Computed values

Q: What does r2SCAN+rVV10 shifted to the HSE06 gap give for triclinic zinc phosphorus trisulfide (space group P$\bar{1}$)?
A: The direct absorption onset at α = 1 μm⁻¹ is 4.06 eV, the calculated absorption onset energy minus bandgap is 0.29 eV, the direct absorption onset at α = 10 μm⁻¹ is 4.30 eV, the direct optical absorption coefficient α at λ = 589 nm is 0.00 per μm and the η$_{max}$ of an ideal 0.5 μm thick solar cell (direct transitions only) is 0.0 %.

Q: What does DFT-r2SCAN give for hexagonal MgIn$_2$Ga$_6$ (space group P6/mmm)?
A: The abs(C$_Q$) for In is 26.9 MHz, the max. NQR freq. (In) is 4.48 MHz, the Ga-site V$_{zz}$ is 9.50 ×10²¹ V/m², the (V$_{xx}$ − V$_{yy}$)/V$_{zz}$ at the Ga site is 0.17, the abs(C$_Q$) for Ga is 39.3 MHz and the max. NQR freq. (Ga) is 19.7 MHz.

Task: estimate the DFT-r2SCAN result for BaPtAu3 (space group P63/mmc).
Answer: maximum ρλ over the transport axes 32.5 ×10⁻¹⁶ Ω m²

Task: estimate the DFT-r2SCAN result for hexagonal Y$_3$PdIn$_2$Al$_3$ (space group P$\bar{6}$2m).
Answer: C$_{abs}$/V of a small sphere in water (400–700 nm) 14 μm²/μm³ and C$_{abs}$/V of a small sphere in water (700–1350 nm) 4.7 μm²/μm³

Task: estimate the r2SCAN+rVV10 result for monoclinic C$_4$H$_6$S$_4$ (space group P2$_1$/c).
Answer: elastic stiffness C11 21.1 GPa, elastic stiffness C12 6.6 GPa, elastic stiffness C13 3.7 GPa, elastic stiffness C22 25.7 GPa, elastic stiffness C23 8.8 GPa and elastic stiffness C33 35.3 GPa

Task: estimate the r2SCAN+rVV10 result for monoclinic K$_2$Rh$_2$NpSe$_6$ (space group C2/m).
Answer: effective mass of electrons 2.20 m₀

Task: estimate the DFT-r2SCAN result for tetragonal ThPt$_2$ (space group I4/mmm).
Answer: unscreened intraband plasma energy 5.20 eV, smallest eigenvalue of the unscreened plasma frequency tensor 4.30 eV, lowest plasmon energy 1.02 eV, width of the transparency window above the plasmon 0.00 eV, solar absorptivity of the opaque material 48 % and luminous transmittance T$_{lum}$ for a 10 nm thin film 20 %

Task: estimate the DFT-r2SCAN result for tetragonal Nb$_5$SiB$_2$ (space group I4/mcm).
Answer: mean ε2 over 800–2500 nm (interband only, no Drude term) 39

Task: estimate the DFT-r2SCAN result for tetragonal Hf(P$_2$S$_6$)$_2$ (space group I4$_1$/a).
Answer: average QTAIM charge of Hf 2.25 e, average QTAIM charge of P 1.55 e and average QTAIM charge of S -0.70 e

Task: estimate the DFT-r2SCAN result for hexagonal Y$_2$Co$_3$Ge (space group P6$_3$/mmc).
Answer: magnetization 0.42 T and electron spin polarisation at ε$_F$ -6 %

Task: estimate the r2SCAN+U result for monoclinic La$_2$CoCrO$_6$ (space group P2$_1$/c).
Answer: elastic stiffness C46 3.3 GPa

Q: What does DFT-r2SCAN give for orthorhombic Fe$_5$Zn$_3$ (space group Cmmm)?
A: The C$_{abs}$/V of a small sphere in water (400–700 nm) is 19 μm²/μm³ and the C$_{abs}$/V of a small sphere in water (700–1350 nm) is 4.7 μm²/μm³.

Task: estimate the r2SCAN+rVV10 result for monoclinic TlCrHfSe$_4$ (space group P2/m).
Answer: effective mass of electrons 0.39 m₀

Task: estimate the r2SCAN+rVV10 result for tetragonal K$_2$CaMgBi$_2$ (space group P$\bar{4}$m2).
Answer: effective mass of electrons 0.14 m₀

Task: estimate the r2SCAN+U result for orthorhombic Ag$_3$MnF$_8$ (space group C222).
Answer: n(Ag 4d) per atom summed over filled states 9.7, normalized first moment of the occupied Ag 4d projected density of states about E$_F$ -1.88 eV, n(Mn 3d) per atom summed over filled states 4.6, normalized first moment of the occupied Mn 3d projected density of states about E$_F$ -5.72 eV, n(F 2p) per atom summed over filled states 5.6 and normalized first moment of the occupied F 2p projected density of states about E$_F$ -4.45 eV

Q: What does DFT-r2SCAN give for tetragonal Fe$_2$IrGa (space group P4/mmm)?
A: The mean atoms-in-molecules (AIM) basin volume for Fe is 10.9 Å3, the mean atoms-in-molecules (AIM) basin volume for Ir is 19.1 Å3 and the mean atoms-in-molecules (AIM) basin volume for Ga is 11.7 Å3.